DFT results

- titanite-type CaGe2O5 (space group C2/c): r2SCAN+rVV10 calculated min. direct gap 3.386 eV
- L12 Ni3Fe (space group Pm-3m), +4.5% biaxial strain in the (111) plane, other dimensions held: EAM (force field) strain energy per atom 65.82 meV/atom, mean in-plane normal stress in the tension-positive convention 17.88 GPa